First-principles data

transition-state theory on HSE06-D3(BJ)//r2SCAN+rVV10 predicts that the ligand transfer F* + In(CH3)3 → CH3* + InF(CH3)2, which hands CH3 to a top Zr atom (originally bonded to 6 F) on (100) crystal plane of beta-phase ZrF4, as a surface (1.54 nm² slab cell) (remark: r2SCAN+rVV10 missed its lab check on barriers; a lower path may exist; the products lie above the transition state) has a log10 of the reaction rate per free site (s⁻¹) from the gas at 1 Torr and 250 °C of 4.2, a log10 of the reaction rate per free site (s⁻¹) from the gas at 1 Torr and 350 °C of 3.3, a log10 of the rate constant (s⁻¹) from the adsorbed state at 150 °C of 7.2, a log10 of the rate constant (s⁻¹) from the adsorbed state at 250 °C of 8.1 and a log10 of the rate constant (s⁻¹) from the adsorbed state at 350 °C of 8.7.
transition-state theory on ωB97M-V//r2SCAN+rVV10 gives the reaction GaCl3(g) + H* → GaCl2* + HCl(g) (exchange with a surface group; the two bonds swap partners) at a surface Sn atom next to Ge on hydrogen-covered germanium (001) 2×1 surface (in-plane supercell area 2.56 nm²) (remark: not checked against measurements) a log10 of the reaction rate per free site in s⁻¹ from the gas at 1 Torr and 300 °C of -2.6, a log10 of the reaction rate per free site in s⁻¹ from the gas at 1 Torr and 400 °C of -1.9, a log10 of the reaction rate per free site in s⁻¹ from the gas at 1 Torr and 500 °C of -1.3, a log10 of the rate constant in s⁻¹ from the adsorbed state at 300 °C of 1.5, a log10 of the rate constant in s⁻¹ from the adsorbed state at 400 °C of 3.3 and a log10 of the rate constant in s⁻¹ from the adsorbed state at 500 °C of 4.6.
transition-state theory on HSE06-D3(BJ)//r2SCAN+rVV10 predicts that the etch step (*N)SiF3 + COF2(g) → *N(COF) + SiF4(g) (COF2 breaking the last Si-N back bond; once the site has reacted with 2 HF) on β-Si3N4(0001) with a mixed termination of 6.0 NH and 6.0 F per nm² (A_cell = 1.50 nm²) (remark: r2SCAN+rVV10 missed its lab check on barriers) has a log10 of the reaction rate per free site in s⁻¹ from the gas phase at 1 Torr and 25 °C of -43.1, a log10 of the reaction rate per free site in s⁻¹ from the gas phase at 1 Torr and 250 °C of -24.5, a log10 of the reaction rate per free site in s⁻¹ from the gas phase at 1 Torr and 600 °C of -14.4, a log10 of the rate constant in s⁻¹ for reaction from the adsorbed state at 25 °C of -37.1, a log10 of the rate constant in s⁻¹ for reaction from the adsorbed state at 250 °C of -16.7 and a log10 of the rate constant in s⁻¹ for reaction from the adsorbed state at 600 °C of -5.7.
transition-state theory on HSE06-D3(BJ)//r2SCAN+rVV10 predicts that the reaction O-Sn(iPr)(NMe2)2* + H2O → O-Sn(iPr)(NMe2)(OH)* + HNMe2 (co-reactant's ligand exchange; following O-H* + Sn(iPr)(NMe2)3 → O-Sn(iPr)(NMe2)2* + HNMe2; the grafted Sn is bonded to one O of the surface) on hydroxylated rutile SnO2(110) with 4.7 terminal OH and 4.7 bridging OH per nm² (in-plane supercell area 1.29 nm²) (remark: r2SCAN+rVV10 missed its lab check on barriers; a lower path may exist; sensitive to the slab's thickness) has a log10 of the reaction rate per free site in s⁻¹ from the gas at 1 Torr and 100 °C of 3.8, a log10 of the reaction rate per free site in s⁻¹ from the gas at 1 Torr and 200 °C of 3.4, a log10 of the reaction rate per free site in s⁻¹ from the gas at 1 Torr and 300 °C of 3.2, a log10 of the reaction rate per free site in s⁻¹ from the gas at 1 Torr and 400 °C of 3.0, a log10 of the rate constant in s⁻¹ from the adsorbed state at 100 °C of 6.4 and a log10 of the rate constant in s⁻¹ from the adsorbed state at 200 °C of 7.6.
transition-state theory on RPBE//r2SCAN+rVV10 gives the reaction AsH3(g) + Cl* → AsH2* + HCl(g) (exchange with a surface group; the molecule's H atom bonds to the surface group's Cl atom, and the rest of the molecule stays on the surface) at a surface In atom on otherwise unpassivated InP(110) surface (P-H at a neighbouring site, 1.47 nm² periodic surface cell) (remark: not checked against measurements; the barrier may be largely the molecule's release from another site; the products lie above the transition state; the saddle may be that of another motion) a log10 of the reaction rate per free site in s⁻¹ from the gas at 1 Torr and 400 °C of -3.4, a log10 of the reaction rate per free site in s⁻¹ from the gas at 1 Torr and 550 °C of -2.1 and a log10 of the reaction rate per free site in s⁻¹ from the gas at 1 Torr and 700 °C of -1.3.
transition-state theory on r2SCAN+rVV10 gives the reaction As(CH3)3(g) → As(CH3)2* + CH3* (dissociative adsorption; As(CH3)2 goes to the Sb atom and CH3 to the Ga atom) at two bonded surface atoms (bare Ga and bare Sb) on clean GaSb(110) (1.58 nm² cell) (remark: this method missed its lab check on barriers; a lower path may exist; one fragment hasn't reached its own site) a log10 of the reaction rate per free site in s⁻¹ from the gas at 1 Torr and 400 °C of -8.5, a log10 of the reaction rate per free site in s⁻¹ from the gas at 1 Torr and 550 °C of -6.7, a log10 of the reaction rate per free site in s⁻¹ from the gas at 1 Torr and 700 °C of -5.4, a log10 of the rate constant in s⁻¹ from the adsorbed state at 400 °C of -4.4, a log10 of the rate constant in s⁻¹ from the adsorbed state at 550 °C of -1.2 and a log10 of the rate constant in s⁻¹ from the adsorbed state at 700 °C of 0.9.
transition-state theory on HSE06-D3(BJ)//r2SCAN+rVV10 with a ωB97M-V cluster correction predicts that the etch step (*Ge)GeH(OH)2 + H2O(g) → *GeH + GeH(OH)3(g) (H2O breaking the last Ge-Ge back bond) on Ge(111) with a single hydrogen atom chemisorbed on each first-layer germanium atom (A_cell = 1.25 nm²) (remark: r2SCAN+rVV10 missed its lab check on barriers) has a log10 of the reaction rate per free site in s⁻¹ from the gas phase at 1 Torr and 25 °C of -20.5, a log10 of the reaction rate per free site in s⁻¹ from the gas phase at 1 Torr and 250 °C of -10.6, a log10 of the reaction rate per free site in s⁻¹ from the gas phase at 1 Torr and 600 °C of -5.3, a log10 of the rate constant in s⁻¹ for reaction from the adsorbed state at 25 °C of -15.5, a log10 of the rate constant in s⁻¹ for reaction from the adsorbed state at 250 °C of -3.5 and a log10 of the rate constant in s⁻¹ for reaction from the adsorbed state at 600 °C of 3.0.
transition-state theory on r2SCAN+rVV10 predicts that the reaction O-AlEt2* + H2 → O-AlHEt* + C2H6 (co-reactant's ligand exchange; following O-H* + AlEt3 → O-AlEt2* + C2H6; the grafted Al is bonded to one O and one OH of the surface) on α-cristobalite SiO2(101) surface with 4.9 single silanol groups/nm² (A_cell = 1.63 nm²) (remark: this method missed its lab check on barriers) has a log10 of the reaction rate per free site (s⁻¹) from the gas phase at 1 Torr and 100 °C of -15.7, a log10 of the reaction rate per free site (s⁻¹) from the gas phase at 1 Torr and 200 °C of -11.3, a log10 of the reaction rate per free site (s⁻¹) from the gas phase at 1 Torr and 300 °C of -8.4 and a log10 of the reaction rate per free site (s⁻¹) from the gas phase at 1 Torr and 400 °C of -6.4.
transition-state theory on HSE06-D3(BJ)//r2SCAN+rVV10 gives the etch step (*C)2(*CH)CH + NF2(g) → (*C)2(*CH)C• + NHF2(g) (NF2• taking H) on (2×1)-reconstructed diamond(100), dimer atoms each terminated by one H (A_cell = 1.01 nm²) (remark: this method missed its lab check on barriers; semilocal DFT tends to lower or remove radicals' barriers; the products lie above the transition state) a log10 of the reaction rate per free site in s⁻¹ from the gas phase at 1 Torr and 25 °C of -13.5, a log10 of the reaction rate per free site in s⁻¹ from the gas phase at 1 Torr and 250 °C of -6.7, a log10 of the reaction rate per free site in s⁻¹ from the gas phase at 1 Torr and 600 °C of -2.9 and a log10 of the rate constant in s⁻¹ for reaction from the adsorbed state at 25 °C of -4.8.
transition-state theory on HSE06-D3(BJ)//r2SCAN+rVV10 predicts that the reaction GeH3SiH3(g) → GeH2SiH3* + H* (dissociative adsorption) at the two atoms of one dimer (bare Si and bare Si) on otherwise chlorine-terminated Si(001)-2×1 surface (A_cell = 2.36 nm²) (remark: r2SCAN+rVV10 missed its lab check on barriers) has a log10 of the reaction rate per free site (s⁻¹) from the gas phase at 1 Torr and 800 °C of 4.3, a log10 of the reaction rate per free site (s⁻¹) from the gas phase at 1 Torr and 1000 °C of 3.9, a log10 of the rate constant (s⁻¹) for reaction from the adsorbed state at 400 °C of 10.4, a log10 of the rate constant (s⁻¹) for reaction from the adsorbed state at 600 °C of 10.8, a log10 of the rate constant (s⁻¹) for reaction from the adsorbed state at 800 °C of 11.1 and a log10 of the rate constant (s⁻¹) for reaction from the adsorbed state at 1000 °C of 11.3.
transition-state theory on RPBE//r2SCAN+rVV10 predicts that the etch step (*Ge)2(*SiH)Ge• + SF4(g) → (*Ge)2(*SiH)GeF + SF3(g) (the dangling bond taking F from SF4) on (100)-oriented Si0.5Ge0.5 with a 2×1 surface whose dimer atoms each carry one H (A_cell = 1.22 nm²) (remark: r2SCAN+rVV10 missed its lab check on barriers; one random arrangement of the alloy; semilocal DFT tends to lower or remove radicals' barriers) has a log10 of the reaction rate per free site in s⁻¹ from the gas phase at 1 Torr and 25 °C of -8.3, a log10 of the reaction rate per free site in s⁻¹ from the gas phase at 1 Torr and 250 °C of -4.0 and a log10 of the reaction rate per free site in s⁻¹ from the gas phase at 1 Torr and 600 °C of -1.4.
transition-state theory on HSE06-D3(BJ)//r2SCAN+rVV10 predicts that the etch step *Y + *OH + HBr(g) → *Y-Br + H2O(g) (HBr turning OH into H2O; once the site has reacted with 1 HBr) on bare bixbyite Y2O3(111) (1.94 nm² cell) (remark: not checked against measurements) has a log10 of the reaction rate per free site in s⁻¹ from the gas phase at 1 Torr and 25 °C of 1.5, a log10 of the reaction rate per free site in s⁻¹ from the gas phase at 1 Torr and 250 °C of 2.0, a log10 of the reaction rate per free site in s⁻¹ from the gas phase at 1 Torr and 600 °C of 2.3, a log10 of the rate constant in s⁻¹ for reaction from the adsorbed state at 25 °C of 4.7, a log10 of the rate constant in s⁻¹ for reaction from the adsorbed state at 250 °C of 7.9 and a log10 of the rate constant in s⁻¹ for reaction from the adsorbed state at 600 °C of 9.5.
transition-state theory on r2SCAN+rVV10 gives the etch step NF3(g) → F (on 2 Zr) + NF2 (near the surface, with no covalent bond to it) (NF3 breaking its N-F bond) on clean (001)-oriented slab of monoclinic ZrO2 (1.07 nm² slab cell) (remark: not checked against measurements; the surface is metastable, as it has a lower form) a log10 of the reaction rate per free site (s⁻¹) from the gas at 1 Torr and 250 °C of 4.8, a log10 of the reaction rate per free site (s⁻¹) from the gas at 1 Torr and 600 °C of 3.9, a log10 of the rate constant (s⁻¹) from the adsorbed state at 25 °C of 10.4, a log10 of the rate constant (s⁻¹) from the adsorbed state at 250 °C of 11.4 and a log10 of the rate constant (s⁻¹) from the adsorbed state at 600 °C of 12.0.
transition-state theory on r2SCAN+rVV10 gives the reaction N-H* + MoO2Cl2 → N-MoO2Cl* + HCl (first ligand exchange) on θ-phase TaN(0001) with one monolayer of NH occupying the lattice sites of the next N layer (in-plane supercell area 0.89 nm²) (remark: this method missed its lab check on barriers; a higher saddle may lie on the way; a lower path may exist; its electronic state is in doubt) a log10 of the reaction rate per free site in s⁻¹ from the gas at 1 Torr and 200 °C of 0.6, a log10 of the reaction rate per free site in s⁻¹ from the gas at 1 Torr and 300 °C of 0.6 and a log10 of the reaction rate per free site in s⁻¹ from the gas at 1 Torr and 400 °C of 0.6.
transition-state theory on rev-vdW-DF2//r2SCAN+rVV10 predicts that the reaction H(g) + F* → HF(g) (abstraction by a radical) at a surface Si atom at a step's edge on H-covered 4H-SiC(000-1) with bilayer steps, apart from the reacting sites (Si-H at a neighbouring site, 2.62 nm² periodic surface cell) (remark: r2SCAN+rVV10 missed its lab check on barriers) has a log10 of the reaction rate per free site in s⁻¹ from the gas at 1 Torr and 1100 °C of 1.8, a log10 of the reaction rate per free site in s⁻¹ from the gas at 1 Torr and 1350 °C of 2.5 and a log10 of the reaction rate per free site in s⁻¹ from the gas at 1 Torr and 1600 °C of 3.0.
transition-state theory on HSE06-D3(BJ)//r2SCAN+rVV10 predicts that the reaction H2(g) + CH3* → H* + CH4(g) (exchange with a surface group; the molecule's H atom bonds to the surface group's C atom, and the rest of the molecule stays on the surface) at a surface Ga atom at the trench's edge on otherwise clean GaAs(001)-β2(2×4) (a neighbouring As bears H, 2.55 nm² cell) (remark: not checked against measurements) has a log10 of the reaction rate per free site in s⁻¹ from the gas at 1 Torr and 400 °C of -7.1, a log10 of the reaction rate per free site in s⁻¹ from the gas at 1 Torr and 550 °C of -5.3 and a log10 of the reaction rate per free site in s⁻¹ from the gas at 1 Torr and 700 °C of -4.0.
transition-state theory on RPBE//r2SCAN+rVV10 gives the reaction InCH3(g) + H* → InH(CH3)* (insertion in a surface bond) at a surface Al atom on hydrogen-terminated AlN(0001) surface (H on 3 of every 4 surface atoms, 1.00 nm² slab cell) (remark: not checked against measurements; a lower path may exist) a log10 of the reaction rate per free site in s⁻¹ from the gas at 1 Torr and 1350 °C of 2.6, a log10 of the reaction rate per free site in s⁻¹ from the gas at 1 Torr and 1600 °C of 2.6, a log10 of the rate constant in s⁻¹ from the adsorbed state at 1100 °C of 7.0, a log10 of the rate constant in s⁻¹ from the adsorbed state at 1350 °C of 7.9 and a log10 of the rate constant in s⁻¹ from the adsorbed state at 1600 °C of 8.6.
transition-state theory on r2SCAN+rVV10 predicts that the ligand transfer F* + SiH4 → H* + SiH3F, which hands H to a top Hf atom (originally bonded to 5 F and 3 O) on fluorinated (-111)-oriented slab of monoclinic HfO2 with 18.3 × 10¹⁴ fluorine atoms per cm² (1.31 nm² slab cell) (remark: this method missed its lab check on barriers; the products lie above the transition state; the starting site has a lower form; the surface is metastable, as it has a lower form) has a log10 of the reaction rate per free site (s⁻¹) from the gas at 1 Torr and 150 °C of -8.4, a log10 of the reaction rate per free site (s⁻¹) from the gas at 1 Torr and 250 °C of -6.4, a log10 of the reaction rate per free site (s⁻¹) from the gas at 1 Torr and 350 °C of -5.0, a log10 of the rate constant (s⁻¹) from the adsorbed state at 150 °C of -1.8, a log10 of the rate constant (s⁻¹) from the adsorbed state at 250 °C of 0.7 and a log10 of the rate constant (s⁻¹) from the adsorbed state at 350 °C of 2.3.
transition-state theory on ωB97M-V//r2SCAN+rVV10 predicts that the reaction O-H* + SiH2Cl2 → O-SiH2Cl* + HCl (first ligand exchange) on hydroxylated wurtzite ZnO(10-10) with 3.0 terminal OH, 3.0 bridging OH and 3.0 H2O per nm² (in-plane supercell area 1.34 nm²) (remark: r2SCAN+rVV10 missed its lab check on barriers; a higher saddle may lie on the way) has a log10 of the reaction rate per free site in s⁻¹ from the gas at 1 Torr and 200 °C of 2.8, a log10 of the reaction rate per free site in s⁻¹ from the gas at 1 Torr and 300 °C of 2.5, a log10 of the reaction rate per free site in s⁻¹ from the gas at 1 Torr and 400 °C of 2.4, a log10 of the rate constant in s⁻¹ from the adsorbed state at 100 °C of 1.7, a log10 of the rate constant in s⁻¹ from the adsorbed state at 200 °C of 4.1 and a log10 of the rate constant in s⁻¹ from the adsorbed state at 300 °C of 5.7.
transition-state theory on rev-vdW-DF2//r2SCAN+rVV10 predicts that the ligand transfer F* + GaCl3 → Cl* + GaFCl2, which hands Cl to a top Al atom (originally bonded to 2 O and 2 F) on amorphous Al2O3 film surface carrying 7.2 fluorine atoms per nm² (1.11 nm² slab cell) (remark: r2SCAN+rVV10 missed its lab check on barriers; a higher saddle may lie on the way; a lower path may exist; one patch of a glass that a learned potential made; the products lie above the transition state; the surface is metastable, as it has a lower form) has a log10 of the reaction rate per free site (s⁻¹) from the gas at 1 Torr and 250 °C of 1.7, a log10 of the reaction rate per free site (s⁻¹) from the gas at 1 Torr and 350 °C of 1.5, a log10 of the rate constant (s⁻¹) from the adsorbed state at 150 °C of 0.8, a log10 of the rate constant (s⁻¹) from the adsorbed state at 250 °C of 3.0 and a log10 of the rate constant (s⁻¹) from the adsorbed state at 350 °C of 4.6.
transition-state theory on rev-vdW-DF2//r2SCAN+rVV10 predicts that the ligand transfer F* + BCl3 → Cl* + BFCl2, which hands Cl to a top Sn atom (originally bonded to 6 F; already with 1 Cl in place of as many F) on (001) SnF4 surface (1.65 nm² slab cell) (remark: r2SCAN+rVV10 missed its lab check on barriers; the products lie above the transition state) has a log10 of the reaction rate per free site (s⁻¹) from the gas at 1 Torr and 150 °C of -5.3, a log10 of the reaction rate per free site (s⁻¹) from the gas at 1 Torr and 250 °C of -4.2, a log10 of the reaction rate per free site (s⁻¹) from the gas at 1 Torr and 350 °C of -3.4, a log10 of the rate constant (s⁻¹) from the adsorbed state at 150 °C of 3.5, a log10 of the rate constant (s⁻¹) from the adsorbed state at 250 °C of 4.9 and a log10 of the rate constant (s⁻¹) from the adsorbed state at 350 °C of 5.9.
transition-state theory on r2SCAN+rVV10 predicts that the etch step Cl2(g) → Cl (on 1 Ge) + Cl (on 1 O) (Cl2 breaking its Cl-Cl bond) on bare rutile GeO2(110) (1.07 nm² cell) (remark: not checked against measurements; sensitive to the slab's thickness) has a log10 of the reaction rate per free site in s⁻¹ from the gas phase at 1 Torr and 25 °C of -1.8, a log10 of the reaction rate per free site in s⁻¹ from the gas phase at 1 Torr and 250 °C of -0.4, a log10 of the reaction rate per free site in s⁻¹ from the gas phase at 1 Torr and 600 °C of 0.5, a log10 of the rate constant in s⁻¹ for reaction from the adsorbed state at 25 °C of -1.2, a log10 of the rate constant in s⁻¹ for reaction from the adsorbed state at 250 °C of 4.2 and a log10 of the rate constant in s⁻¹ for reaction from the adsorbed state at 600 °C of 7.1.
transition-state theory on r2SCAN+rVV10 predicts that the reaction H2O → OH* + H* (dissociative adsorption) on bare Al(111) (1.10 nm² cell) (remark: this method missed its lab check on barriers) has a log10 of the reaction rate per free site in s⁻¹ from the gas at 1 Torr and 100 °C of 0.6, a log10 of the reaction rate per free site in s⁻¹ from the gas at 1 Torr and 200 °C of 1.0, a log10 of the reaction rate per free site in s⁻¹ from the gas at 1 Torr and 300 °C of 1.3, a log10 of the reaction rate per free site in s⁻¹ from the gas at 1 Torr and 400 °C of 1.5, a log10 of the rate constant in s⁻¹ from the adsorbed state at 100 °C of 5.4 and a log10 of the rate constant in s⁻¹ from the adsorbed state at 200 °C of 6.8.